Relaxed structures from a DFT study of interstitial Al at the Σ5 (310)[001] symmetric tilt grain boundary in rock-salt TiN

They can include metastable forms and reference structures, such as a clean host or a free molecule. Learned potentials proposed many of the starting structures, and made any amorphous part.

A periodic cell (1 Al, 76 N and 76 Ti atoms), relaxed in r2SCAN with the first 16 atoms held:
153
Lattice="4.2322 6.6917 0 -4.2322 6.6917 0 0 0 26.7021" pbc="T T T"
N -2.116 6.313 0.647
N 2.116 6.313 0.647
Ti 0 6.265 0.688
Ti 0 12.957 0.688
Ti -2.116 4.108 1.06
Ti 2.116 4.109 1.06
N 0 4.242 1.181
N 0 10.934 1.181
N 0 0.896 25.522
N 0 7.588 25.522
Ti -2.116 7.455 25.643
Ti 2.116 7.455 25.643
Ti 0 2.919 26.014
Ti 0 9.611 26.014
N -2.116 9.66 26.055
N 2.116 9.659 26.055
Ti -0.001 2.365 2.134
N -2.116 9.017 2.088
N 2.116 9.017 2.087
Ti -0.001 9.056 2.134
N 0.001 0.303 2.573
Ti -2.116 7.013 2.56
N -0.001 6.995 2.573
Ti 2.116 7.011 2.566
N -2.116 4.976 3.256
Ti -0.002 4.986 3.28
N 2.116 4.975 3.259
Ti 0.002 11.677 3.28
N 0 2.974 3.998
Ti -2.117 9.688 4.022
N 0 9.665 3.998
Ti 2.116 9.68 4.024
Ti 0 0.919 4.618
N -2.116 7.637 4.631
Ti 0 7.61 4.618
N 2.116 7.638 4.633
Ti -2.116 5.635 5.324
N 0 5.619 5.29
Ti 2.116 5.646 5.327
N 0 12.311 5.29
N -2.116 3.629 6.006
Ti -0.007 3.607 5.954
N 2.116 3.627 5.99
Ti 0.007 10.299 5.954
N -0.004 1.603 6.64
N 0.004 8.295 6.64
Ti 2.116 8.308 6.649
Ti -2.116 8.3 6.658
N -2.116 6.275 7.276
Ti 0 6.28 7.301
N 2.116 6.282 7.282
Ti 0 12.971 7.301
Ti 2.116 4.267 7.949
Ti -2.116 4.276 7.992
N -0.001 4.277 7.988
N 0.001 10.968 7.989
N -2.116 8.946 8.624
Ti -0.005 2.286 8.666
N 2.116 8.941 8.655
Ti 0.005 8.977 8.666
Ti -2.116 6.9 9.237
N 0.001 0.226 9.275
N 0 6.918 9.275
Ti 2.116 6.871 9.254
N 2.116 4.95 10.047
N -2.116 4.912 10.056
Ti 0.005 4.917 10.053
Ti -0.005 11.608 10.053
Ti -2.116 9.691 10.512
N 0.001 2.902 10.684
Ti 2.116 9.543 10.69
N -0.001 9.594 10.684
N -2.116 7.533 11.105
Ti -0.083 0.835 11.198
Ti 0.084 7.527 11.198
N 2.116 7.554 11.228
Ti -2.116 5.514 12.008
N -0.002 5.64 12.199
N 0.002 12.332 12.199
Ti 2.116 5.797 12.259
Ti -0.01 3.5 12.65
N 2.116 3.466 12.69
N -2.116 3.551 12.698
Al -2.117 8.282 12.695
Ti 0.01 10.192 12.651
Ti -0.083 0.551 14.044
N 2.116 7.14 13.989
Ti 0.082 7.243 14.044
N -2.115 7.143 14.087
N 0.002 2.54 14.647
N -0.002 9.232 14.648
Ti 2.116 9.297 14.553
Ti -2.115 9.345 14.93
N -2.116 4.445 15.474
N 2.116 4.492 15.486
Ti -0.029 4.421 15.558
Ti 0.029 11.114 15.558
Ti -2.116 6.411 15.951
Ti 2.116 6.406 15.994
N -0.004 6.459 15.983
N 0.004 13.151 15.983
Ti -0.038 1.755 16.684
Ti 0.038 8.447 16.685
N -2.116 8.459 16.732
N 2.116 8.467 16.681
N -0.005 3.762 17.418
N 0.005 10.454 17.419
Ti -2.116 3.764 17.464
Ti 2.116 3.779 17.481
N -2.116 5.778 18.05
Ti -0.003 5.81 18.035
Ti 0.004 12.502 18.035
N 2.116 5.793 18.053
N -0.005 1.088 18.719
Ti -2.116 7.768 18.694
N 0.005 7.78 18.719
Ti 2.116 7.763 18.737
Ti -0.006 3.085 19.383
N -2.116 9.763 19.424
Ti 0.006 9.777 19.383
N 2.116 9.763 19.412
Ti 2.116 5.082 20.047
Ti -2.116 5.075 20.062
N -0.001 5.08 20.061
N 0.001 11.772 20.061
Ti 0.004 0.382 20.743
N -2.116 7.094 20.696
Ti -0.004 7.073 20.743
N 2.116 7.091 20.7
N -0.001 2.381 21.402
Ti -2.116 9.097 21.381
N 0.001 9.073 21.402
Ti 2.116 9.1 21.376
N -2.116 4.382 22.069
Ti 0.003 4.352 22.078
N 2.116 4.382 22.065
Ti -0.003 11.044 22.078
Ti -2.116 6.409 22.672
N -0.001 6.397 22.697
Ti 2.116 6.422 22.668
N 0.001 13.089 22.697
Ti 0.006 1.7 23.413
N -2.116 8.385 23.428
Ti -0.006 8.392 23.413
N 2.116 8.385 23.43
Ti -2.116 3.706 24.136
N 0.001 3.696 24.131
Ti 2.117 3.713 24.145
N -0.001 10.388 24.131
N -2.116 5.713 24.604
Ti 0.001 5.75 24.557
N 2.116 5.714 24.601
Ti 0.001 12.441 24.556

A periodic cell (76 N and 76 Ti atoms), relaxed in r2SCAN with the first 16 atoms held:
152
Lattice="4.2322 6.6917 0 -4.2322 6.6917 0 0 0 26.7021" pbc="T T T"
N -2.116 6.313 0.647
N 2.116 6.313 0.647
Ti 0 6.265 0.688
Ti 0 12.957 0.688
Ti -2.116 4.108 1.06
Ti 2.116 4.109 1.06
N 0 4.242 1.181
N 0 10.934 1.181
N 0 0.896 25.522
N 0 7.588 25.522
Ti -2.116 7.455 25.643
Ti 2.116 7.455 25.643
Ti 0 2.919 26.014
Ti 0 9.611 26.014
N -2.116 9.66 26.055
N 2.116 9.659 26.055
N -2.116 9.045 2.113
N 2.116 9.045 2.113
Ti -0.001 2.388 2.154
Ti -0.001 9.08 2.154
N 0 0.328 2.584
Ti -2.116 7.034 2.578
N 0 7.02 2.584
Ti 2.116 7.035 2.578
N -2.116 5.013 3.289
Ti 0 5.018 3.293
N 2.116 5.013 3.289
Ti 0 11.71 3.293
N 0 3.015 4.026
N 0 9.707 4.026
Ti -2.116 9.726 4.057
Ti 2.116 9.727 4.057
Ti 0 0.96 4.641
Ti 0 7.652 4.641
N -2.116 7.683 4.656
N 2.116 7.683 4.656
N 0 5.675 5.325
N 0 12.367 5.325
Ti -2.116 5.702 5.357
Ti 2.116 5.702 5.357
N -2.116 3.687 6.029
Ti 0 3.669 5.994
N 2.116 3.687 6.029
Ti 0 10.361 5.994
N 0 1.671 6.678
Ti -2.116 8.362 6.677
N 0 8.362 6.678
Ti 2.116 8.362 6.677
N -2.116 6.345 7.326
N 2.116 6.345 7.326
Ti 0 6.363 7.36
Ti 0 13.055 7.36
Ti -2.116 4.331 7.999
Ti 2.117 4.331 7.999
N 0 4.358 8.03
N 0 11.05 8.03
Ti 0 2.381 8.714
N -2.116 9.042 8.698
N 2.116 9.042 8.698
Ti 0 9.073 8.714
N 0 0.326 9.328
Ti -2.116 6.998 9.297
N 0 7.018 9.328
Ti 2.117 6.999 9.297
N -2.116 5.02 10.068
Ti 0 5.014 10.064
N 2.117 5.021 10.068
Ti 0 11.706 10.064
N 0 3.012 10.77
Ti -2.115 9.689 10.777
N 0 9.704 10.77
Ti 2.117 9.689 10.777
Ti 0.001 0.953 11.2
Ti 0.001 7.644 11.2
N -2.116 7.679 11.241
N 2.116 7.679 11.241
N 0 5.791 12.174
N 0.001 12.482 12.174
Ti -2.116 5.922 12.288
Ti 2.116 5.921 12.288
N -2.116 3.715 12.709
N 2.116 3.716 12.708
Ti 0.001 3.763 12.666
Ti 0.001 10.455 12.666
Ti -0.001 0.417 14.038
N -2.116 7.062 13.997
Ti 0 7.109 14.038
N 2.116 7.063 13.998
Ti -2.116 9.266 14.415
Ti 2.116 9.265 14.414
N 0 2.443 14.531
N 0 9.135 14.531
N -2.116 4.331 15.464
Ti -0.001 4.297 15.506
N 2.116 4.331 15.464
Ti -0.001 10.988 15.506
Ti -2.117 6.34 15.928
Ti 2.116 6.34 15.929
N 0 6.356 15.936
N 0 13.048 15.936
Ti 0 1.666 16.644
N -2.116 8.363 16.639
Ti 0 8.357 16.644
N 2.116 8.363 16.639
Ti -2.117 3.649 17.408
Ti 2.116 3.649 17.408
N 0 3.668 17.376
N 0 10.36 17.376
N -2.116 5.693 18.008
Ti 0 5.723 17.991
N 2.116 5.693 18.008
Ti 0 12.415 17.991
N 0 1.008 18.675
Ti -2.116 7.673 18.708
N 0 7.7 18.675
Ti 2.116 7.673 18.708
Ti 0 3.014 19.344
Ti 0 9.706 19.344
N -2.116 9.688 19.379
N 2.116 9.688 19.379
Ti -2.116 5.013 20.028
N 0 5.013 20.028
Ti 2.116 5.013 20.028
N 0 11.705 20.028
Ti 0 0.32 20.711
N -2.116 7.03 20.676
Ti 0 7.012 20.711
N 2.116 7.03 20.676
Ti -2.116 9.044 21.348
Ti 2.116 9.044 21.348
N 0 2.327 21.379
N 0 9.018 21.379
N -2.116 4.334 22.048
N 2.116 4.334 22.048
Ti 0 4.303 22.065
Ti 0 10.995 22.065
Ti -2.116 6.378 22.648
Ti 2.116 6.378 22.648
N 0 6.358 22.679
N 0 13.05 22.679
Ti 0 1.67 23.412
N -2.116 8.356 23.416
Ti 0 8.362 23.412
N 2.116 8.355 23.416
Ti -2.116 3.687 24.125
N 0 3.672 24.118
Ti 2.116 3.687 24.125
N 0 10.364 24.118
N -2.116 5.697 24.592
Ti 0.001 5.732 24.551
N 2.116 5.697 24.592
Ti 0.001 12.424 24.55

A periodic cell (1 Al, 76 N and 76 Ti atoms), relaxed in r2SCAN with the first 16 atoms held:
153
Lattice="4.2322 6.6917 0 -4.2322 6.6917 0 0 0 26.7021" pbc="T T T"
N -2.116 6.313 0.647
N 2.116 6.313 0.647
Ti 0 6.265 0.688
Ti 0 12.957 0.688
Ti -2.116 4.108 1.06
Ti 2.116 4.109 1.06
N 0 4.242 1.181
N 0 10.934 1.181
N 0 0.896 25.522
N 0 7.588 25.522
Ti -2.116 7.455 25.643
Ti 2.116 7.455 25.643
Ti 0 2.919 26.014
Ti 0 9.611 26.014
N -2.116 9.66 26.055
N 2.116 9.659 26.055
Ti -0.001 2.383 2.138
N -2.116 9.039 2.093
N 2.117 9.039 2.094
Ti 0.001 9.075 2.138
N 0.001 0.327 2.572
Ti -2.116 7.036 2.563
N 0 7.019 2.571
Ti 2.116 7.035 2.566
N -2.115 5.008 3.264
Ti 0.001 5.016 3.28
N 2.117 5.008 3.264
Ti 0.001 11.708 3.279
N 0.001 3.013 4
Ti -2.115 9.728 4.025
N 0 9.704 4
Ti 2.117 9.722 4.034
Ti 0.006 0.961 4.621
N -2.115 7.682 4.634
Ti -0.004 7.652 4.621
N 2.117 7.682 4.632
Ti -2.115 5.689 5.316
N 0.001 5.674 5.295
Ti 2.117 5.7 5.323
N 0.002 12.365 5.295
N -2.115 3.691 6.003
Ti -0.005 3.671 5.96
N 2.117 3.688 5.99
Ti 0.008 10.363 5.96
N -0.002 1.671 6.638
N 0.004 8.363 6.638
Ti 2.117 8.369 6.638
Ti -2.114 8.366 6.653
N 2.118 6.349 7.282
N -2.114 6.351 7.294
Ti 0.003 6.362 7.31
Ti 0.001 13.054 7.31
Ti -2.114 4.34 7.969
Ti 2.118 4.337 7.952
N -0.001 4.359 7.987
N 0.004 11.051 7.987
N -2.114 9.033 8.616
N 2.118 9.038 8.648
Ti -0.004 2.37 8.663
Ti 0.008 9.061 8.663
Ti 2.118 6.986 9.245
N 0.007 0.323 9.278
Ti -2.114 7.01 9.278
N -0.003 7.014 9.278
N -2.114 5.019 10.045
Ti -0.011 5.022 10.033
N 2.118 5.051 10.009
Ti 0.014 11.713 10.032
Ti -2.114 9.779 10.542
N -0.01 3.021 10.682
N 0.014 9.713 10.682
Ti 2.118 9.684 10.703
Ti -0.086 0.956 11.17
Ti 0.092 7.648 11.17
N -2.114 7.676 11.178
N 2.118 7.67 11.219
Ti -2.114 5.677 12.125
N 0.009 5.744 12.121
N -0.006 12.437 12.121
Ti 2.118 5.786 12.209
Ti -0.001 3.69 12.625
N 2.118 3.746 12.596
Ti 0.005 10.383 12.624
N -2.114 3.648 12.715
Ti -2.111 8.447 12.873
Ti -0.049 0.317 13.998
N -2.115 6.844 13.989
Ti 0.05 7.007 13.998
N 2.117 7.045 13.972
Ti 2.117 9.192 14.455
N 0.229 2.412 14.563
N -0.231 9.103 14.562
Al -2.118 9.312 15.139
N -2.117 4.278 15.475
Ti -0.049 4.309 15.557
N 2.115 4.377 15.564
Ti 0.047 11 15.556
Ti -2.117 6.258 15.924
Ti 2.116 6.332 15.932
N 0.002 6.332 15.971
N -0.002 13.024 15.971
N 2.115 8.357 16.641
Ti -0.063 1.619 16.684
Ti 0.062 8.31 16.684
N -2.117 8.356 16.719
N -0.005 3.659 17.421
N 0.004 10.351 17.42
Ti -2.117 3.654 17.464
Ti 2.116 3.747 17.556
N -2.116 5.689 18.038
Ti -0.013 5.719 18.033
Ti 0.013 12.41 18.032
N 2.116 5.715 18.055
N 0.003 1.008 18.711
Ti -2.116 7.672 18.73
N -0.003 7.7 18.71
Ti 2.115 7.661 18.727
Ti -0.001 3.016 19.385
N -2.117 9.68 19.437
Ti 0 9.708 19.385
N 2.116 9.682 19.415
Ti -2.117 5.009 20.066
N -0.003 5.014 20.064
Ti 2.116 5.008 20.083
N 0.002 11.706 20.064
Ti 0.003 0.322 20.735
N -2.116 7.029 20.704
Ti -0.004 7.013 20.734
N 2.116 7.034 20.704
N -0.001 2.323 21.409
Ti -2.116 9.043 21.377
N 0.001 9.015 21.409
Ti 2.116 9.046 21.378
N -2.116 4.333 22.073
Ti -0.005 4.301 22.087
N 2.116 4.332 22.08
Ti 0.004 10.992 22.087
Ti -2.116 6.371 22.672
N 0 6.356 22.699
Ti 2.116 6.375 22.672
N 0 13.048 22.699
Ti 0 1.663 23.432
N -2.116 8.349 23.438
N 2.116 8.349 23.435
Ti 0 8.354 23.432
Ti -2.116 3.686 24.137
N 0 3.671 24.129
Ti 2.116 3.688 24.139
N 0 10.363 24.13
N -2.116 5.692 24.61
Ti 0.001 5.728 24.567
N 2.116 5.692 24.609
Ti 0.001 12.42 24.567

A periodic cell (1 Al, 76 N and 76 Ti atoms), relaxed in r2SCAN with the first 16 atoms held:
153
Lattice="4.2322 6.6917 0 -4.2322 6.6917 0 0 0 26.7021" pbc="T T T"
N -2.116 6.313 0.647
N 2.116 6.313 0.647
Ti 0 6.265 0.688
Ti 0 12.957 0.688
Ti -2.116 4.108 1.06
Ti 2.116 4.109 1.06
N 0 4.242 1.181
N 0 10.934 1.181
N 0 0.896 25.522
N 0 7.588 25.522
Ti -2.116 7.455 25.643
Ti 2.116 7.455 25.643
Ti 0 2.919 26.014
Ti 0 9.611 26.014
N -2.116 9.66 26.055
N 2.116 9.659 26.055
Ti 0.002 2.376 2.134
N -2.115 9.032 2.091
N 2.117 9.03 2.091
Ti -0.002 9.068 2.134
N 0.001 0.318 2.573
Ti -2.116 7.028 2.564
N 0 7.01 2.573
Ti 2.116 7.025 2.565
N -2.115 4.994 3.259
Ti -0.002 5.003 3.275
N 2.117 4.995 3.256
Ti 0.004 11.695 3.274
N -0.001 2.998 3.997
Ti -2.115 9.712 4.033
N 0.003 9.69 3.997
Ti 2.117 9.71 4.021
Ti 0.002 0.948 4.622
Ti 0.001 7.64 4.621
N -2.115 7.665 4.628
N 2.117 7.667 4.627
Ti -2.115 5.679 5.32
N 0.002 5.655 5.289
Ti 2.117 5.671 5.319
N 0.001 12.347 5.289
Ti 0 3.649 5.954
N -2.115 3.666 6.001
N 2.118 3.661 5.99
Ti 0.004 10.34 5.954
N 0.005 1.648 6.64
Ti -2.114 8.341 6.635
N -0.002 8.34 6.64
Ti 2.118 8.331 6.642
N -2.114 6.324 7.274
Ti 0.006 6.331 7.302
N 2.118 6.322 7.28
Ti -0.001 13.022 7.302
Ti 2.118 4.324 7.921
Ti -2.114 4.322 7.985
N -0.001 4.326 7.981
N 0.004 11.017 7.981
N 2.118 9.004 8.649
Ti -0.03 2.324 8.656
N -2.114 9.04 8.689
Ti 0.034 9.016 8.657
Ti -2.114 6.958 9.229
Ti 2.119 6.957 9.235
N -0.003 0.28 9.27
N 0.007 6.972 9.27
N -2.114 4.973 10.038
Ti -0.014 4.99 10.023
N 2.118 4.952 10.014
Ti 0.019 11.681 10.023
Al -2.114 9.776 10.532
N 0.048 2.977 10.669
Ti 2.118 9.637 10.678
N -0.044 9.669 10.669
N -2.114 7.665 11.09
Ti -0.1 0.892 11.175
Ti 0.106 7.584 11.175
N 2.119 7.62 11.215
Ti -2.113 5.617 12.025
N 0.002 5.705 12.15
N 0.003 12.398 12.149
Ti 2.118 5.787 12.226
N 2.118 3.656 12.526
Ti -0.053 3.644 12.618
Ti 0.058 10.337 12.618
N -2.114 3.623 12.701
Ti -2.113 8.422 12.743
Ti -0.074 0.456 14.046
Ti 0.076 7.147 14.045
N 2.118 7.086 13.982
N -2.114 7.039 14.071
Ti 2.117 9.246 14.526
N 0.028 2.483 14.609
N -0.026 9.175 14.608
Ti -2.115 9.247 15.019
N -2.115 4.364 15.486
N 2.117 4.424 15.497
Ti -0.02 4.344 15.559
Ti 0.022 11.036 15.558
Ti -2.115 6.33 15.948
Ti 2.116 6.34 15.98
N 0.001 6.39 15.982
N 0.001 13.082 15.982
Ti -0.047 1.683 16.697
Ti 0.048 8.375 16.697
N 2.117 8.404 16.671
N -2.115 8.372 16.769
N -0.004 3.702 17.422
N 0.006 10.394 17.422
Ti -2.116 3.701 17.468
Ti 2.117 3.721 17.486
Ti -0.002 5.752 18.041
Ti 0.004 12.444 18.041
N -2.115 5.718 18.056
N 2.117 5.738 18.054
N -0.006 1.035 18.724
Ti -2.116 7.714 18.698
N 0.008 7.727 18.724
Ti 2.117 7.711 18.745
Ti -0.002 3.038 19.387
N -2.115 9.718 19.435
Ti 0.003 9.73 19.387
N 2.117 9.716 19.417
Ti -2.115 5.024 20.077
N -0.001 5.037 20.063
Ti 2.117 5.04 20.062
N 0.002 11.729 20.063
Ti 0.005 0.343 20.744
Ti -0.004 7.035 20.744
N -2.115 7.052 20.702
N 2.117 7.051 20.704
N 0 2.346 21.408
N 0.001 9.038 21.408
Ti -2.115 9.06 21.392
Ti 2.117 9.061 21.379
Ti 0.003 4.323 22.081
N -2.116 4.351 22.077
N 2.116 4.352 22.071
Ti -0.002 11.015 22.081
Ti -2.116 6.382 22.68
N -0.001 6.371 22.702
Ti 2.117 6.396 22.674
N 0.002 13.063 22.702
Ti 0.005 1.678 23.424
N -2.116 8.363 23.435
Ti -0.005 8.37 23.424
N 2.116 8.362 23.438
Ti -2.116 3.692 24.133
N 0.001 3.681 24.13
Ti 2.117 3.701 24.144
N -0.001 10.372 24.13
N -2.116 5.697 24.613
Ti 0 5.736 24.564
N 2.116 5.7 24.608
Ti 0.002 12.428 24.564

A periodic cell (76 N and 76 Ti atoms), relaxed in r2SCAN with the first 16 atoms held:
152
Lattice="4.2322 6.6917 0 -4.2322 6.6917 0 0 0 26.7021" pbc="T T T"
N -2.116 6.313 0.647
N 2.116 6.313 0.647
Ti 0 6.265 0.688
Ti 0 12.957 0.688
Ti -2.116 4.108 1.06
Ti 2.116 4.109 1.06
N 0 4.242 1.181
N 0 10.934 1.181
N 0 0.896 25.522
N 0 7.588 25.522
Ti -2.116 7.455 25.643
Ti 2.116 7.455 25.643
Ti 0 2.919 26.014
Ti 0 9.611 26.014
N -2.116 9.66 26.055
N 2.116 9.659 26.055
Ti -0.003 2.353 2.132
N -2.116 9.008 2.081
Ti 0.002 9.045 2.132
N 2.116 9.007 2.085
N -0.002 0.288 2.573
Ti -2.116 7.003 2.58
N 0.002 6.98 2.573
Ti 2.116 7.003 2.572
N -2.116 4.949 3.252
Ti 0.003 4.964 3.274
N 2.116 4.954 3.259
Ti -0.003 11.656 3.274
N 0.001 2.951 4.004
N -0.002 9.643 4.004
Ti -2.116 9.656 4.021
Ti 2.116 9.654 4.033
Ti -0.002 0.886 4.609
N -2.116 7.603 4.61
Ti 0.002 7.578 4.61
N 2.116 7.61 4.636
Ti -2.116 5.6 5.319
N 0.002 5.588 5.295
Ti 2.116 5.615 5.326
N -0.001 12.28 5.295
N -2.116 3.602 6.013
Ti 0.007 3.569 5.973
N 2.116 3.601 6.015
Ti -0.007 10.26 5.973
N 0 1.568 6.646
Ti -2.116 8.252 6.587
N 0 8.259 6.646
Ti 2.116 8.282 6.641
N -2.116 6.227 7.271
N 2.116 6.231 7.289
Ti 0.005 6.253 7.307
Ti -0.005 12.945 7.307
Ti -2.116 4.198 8.01
N 0.004 4.233 7.992
N -0.004 10.924 7.992
Ti 2.116 4.167 8.067
N -2.116 8.882 8.586
Ti 0.044 2.267 8.724
N 2.116 8.925 8.661
Ti -0.045 8.958 8.723
Ti -2.116 6.941 9.19
Ti 2.116 6.931 9.21
N -0.002 0.177 9.271
N 0.002 6.869 9.271
N -2.116 4.845 10.034
Ti 0.061 4.815 10.028
N 2.116 4.957 10.023
Ti -0.061 11.507 10.028
N -0.008 2.847 10.727
N 0.008 9.539 10.727
Ti 2.116 9.479 10.726
N -2.116 7.317 11.075
Ti -0.092 0.774 11.167
Ti 0.092 7.467 11.167
N 2.116 7.527 11.217
Ti -2.116 5.509 11.944
Ti 2.116 5.557 11.992
N -0.001 5.605 12.143
N 0.001 12.296 12.143
Ti -2.116 8.497 12.452
Ti -0.03 3.577 12.617
Ti 0.03 10.268 12.617
N -2.116 3.539 12.681
N 2.116 3.69 12.837
N -2.116 7.306 13.997
N 2.116 7.266 14.032
Ti -0.081 0.646 14.062
Ti 0.081 7.338 14.062
Ti 2.116 9.36 14.529
N 0.015 9.295 14.65
N -0.015 2.603 14.65
Ti -2.115 9.403 14.864
N -2.116 4.511 15.463
Ti -0.029 4.478 15.546
N 2.116 4.551 15.507
Ti 0.029 11.17 15.545
Ti -2.116 6.507 15.886
N -0.006 6.522 15.965
Ti 2.116 6.468 15.963
N 0.006 13.214 15.965
Ti -0.032 1.811 16.688
N -2.116 8.511 16.715
Ti 0.032 8.503 16.688
N 2.116 8.526 16.694
N -0.005 3.816 17.406
N 0.005 10.508 17.406
Ti -2.116 3.823 17.452
Ti 2.116 3.825 17.463
N -2.116 5.833 18.029
N 2.116 5.84 18.045
Ti -0.006 5.86 18.021
Ti 0.006 12.551 18.021
N -0.004 1.134 18.711
Ti -2.116 7.811 18.688
N 0.005 7.826 18.711
Ti 2.116 7.804 18.733
Ti -0.007 3.13 19.371
N -2.116 9.805 19.415
Ti 0.007 9.822 19.371
N 2.116 9.806 19.402
N -0.002 5.12 20.048
Ti 2.116 5.118 20.047
N 0.001 11.812 20.048
Ti -2.116 5.111 20.063
Ti 0.005 0.417 20.732
N -2.116 7.129 20.686
Ti -0.005 7.109 20.732
N 2.116 7.126 20.694
N -0.001 2.412 21.394
Ti -2.116 9.129 21.373
N 0 9.104 21.394
Ti 2.116 9.132 21.367
N -2.116 4.408 22.064
Ti 0.003 4.379 22.07
N 2.116 4.409 22.06
Ti -0.003 11.071 22.07
Ti -2.116 6.434 22.661
N -0.001 6.421 22.69
Ti 2.116 6.445 22.659
N 0.001 13.113 22.69
Ti 0.005 1.72 23.409
N -2.116 8.405 23.419
Ti -0.005 8.412 23.409
N 2.116 8.406 23.42
Ti -2.116 3.719 24.134
N 0.001 3.711 24.129
Ti 2.116 3.725 24.142
N -0.001 10.402 24.129
Ti 0 5.761 24.549
Ti 0.001 12.453 24.549
N -2.116 5.727 24.595
N 2.116 5.728 24.593

A periodic cell (1 Al, 76 N and 76 Ti atoms), relaxed in r2SCAN with the first 16 atoms held:
153
Lattice="4.2322 6.6917 0 -4.2322 6.6917 0 0 0 26.7021" pbc="T T T"
N -2.116 6.313 0.647
N 2.116 6.313 0.647
Ti 0 6.265 0.688
Ti 0 12.957 0.688
Ti -2.116 4.108 1.06
Ti 2.116 4.109 1.06
N 0 4.242 1.181
N 0 10.934 1.181
N 0 0.896 25.522
N 0 7.588 25.522
Ti -2.116 7.455 25.643
Ti 2.116 7.455 25.643
Ti 0 2.919 26.014
Ti 0 9.611 26.014
N -2.116 9.66 26.055
N 2.116 9.659 26.055
Ti 0 2.375 2.135
N -2.116 9.031 2.092
N 2.116 9.03 2.092
Ti -0.002 9.067 2.135
N 0 0.317 2.571
Ti -2.116 7.027 2.566
N 0.001 7.008 2.571
Ti 2.116 7.026 2.563
N -2.116 4.993 3.262
Ti -0.001 5.002 3.279
N 2.116 4.994 3.26
Ti 0.002 11.694 3.279
N -0.001 2.996 4
Ti -2.116 9.704 4.034
N 0.001 9.687 4
Ti 2.116 9.71 4.023
Ti -0.004 0.941 4.616
Ti 0.005 7.633 4.616
N -2.116 7.662 4.632
N 2.117 7.664 4.634
Ti -2.116 5.68 5.32
N 0.001 5.651 5.294
Ti 2.116 5.666 5.317
N 0 12.342 5.295
Ti 0.006 3.645 5.962
N -2.116 3.664 5.994
N 2.117 3.661 5.994
Ti -0.005 10.336 5.962
N 0.004 1.645 6.641
Ti -2.115 8.341 6.639
N -0.002 8.336 6.641
Ti 2.117 8.336 6.654
N -2.115 6.32 7.284
Ti -0.002 6.332 7.308
N 2.117 6.313 7.282
Ti 0.003 13.023 7.308
Ti -2.115 4.306 7.969
N 0.007 4.325 7.988
Ti 2.117 4.298 7.95
N -0.006 11.017 7.988
N 2.117 8.993 8.623
Ti 0.005 2.337 8.675
N -2.115 9.003 8.654
Ti -0.003 9.03 8.675
Ti 2.117 6.953 9.246
N 0.001 0.284 9.274
Ti -2.115 6.946 9.253
N 0.001 6.976 9.274
N -2.115 5.023 10.04
Ti 0.028 4.975 10.025
Ti -0.027 11.668 10.025
N 2.117 4.982 10.052
Ti 2.116 9.763 10.528
N 0.007 2.977 10.683
Ti -2.115 9.655 10.715
N -0.005 9.669 10.684
N 2.117 7.552 11.145
Ti 0.104 0.902 11.176
N -2.115 7.635 11.232
Ti -0.101 7.593 11.176
N 0.062 5.704 12.137
N -0.06 12.395 12.138
Ti -2.115 5.762 12.205
Al 2.117 5.649 12.27
Ti -0.012 3.625 12.627
Ti 0.015 10.316 12.627
N -2.115 3.688 12.661
N 2.117 3.7 12.706
Ti 2.119 8.372 12.768
Ti 0.103 0.443 14.042
N 2.116 6.886 13.982
N -2.115 7.078 13.977
Ti -0.103 7.135 14.043
Ti -2.116 9.267 14.507
N -0.027 2.473 14.602
N 0.025 9.165 14.604
Ti 2.115 9.318 14.987
N 2.115 4.361 15.491
N -2.117 4.45 15.507
Ti 0.024 4.35 15.556
Ti -0.026 11.042 15.557
Ti 2.116 6.316 15.942
Ti -2.117 6.357 15.998
N 0.003 6.396 15.977
N -0.003 13.087 15.977
Ti 0.035 1.691 16.681
N -2.117 8.411 16.671
Ti -0.036 8.383 16.682
N 2.115 8.38 16.736
N 0.004 3.708 17.42
N -0.005 10.4 17.42
Ti -2.116 3.721 17.478
Ti 2.115 3.7 17.469
N 2.116 5.725 18.044
Ti 0.007 5.761 18.034
Ti -0.007 12.453 18.034
N -2.116 5.744 18.058
N 0.005 1.041 18.718
Ti -2.116 7.721 18.742
N -0.006 7.733 18.719
Ti 2.115 7.72 18.69
Ti 0.003 3.042 19.383
N -2.116 9.72 19.416
Ti -0.004 9.733 19.383
N 2.116 9.723 19.429
Ti -2.116 5.045 20.058
N 0.001 5.042 20.058
Ti 2.116 5.031 20.068
N -0.002 11.734 20.058
Ti -0.005 0.347 20.742
Ti 0.004 7.039 20.742
N -2.116 7.055 20.701
N 2.116 7.057 20.696
N 0 2.35 21.405
N -0.001 9.042 21.405
Ti -2.116 9.065 21.374
Ti 2.116 9.064 21.387
Ti -0.004 4.327 22.079
N -2.116 4.355 22.067
N 2.116 4.356 22.072
Ti 0.004 11.018 22.079
Ti -2.116 6.4 22.671
N 0.001 6.374 22.699
Ti 2.116 6.387 22.676
N -0.002 13.066 22.699
Ti -0.004 1.681 23.419
N -2.116 8.366 23.435
Ti 0.004 8.373 23.42
N 2.116 8.365 23.432
Ti -2.115 3.702 24.141
N -0.001 3.683 24.13
Ti 2.116 3.694 24.134
N 0.001 10.374 24.13
N -2.116 5.702 24.607
Ti 0 5.738 24.561
N 2.116 5.7 24.608
Ti 0.001 12.43 24.561
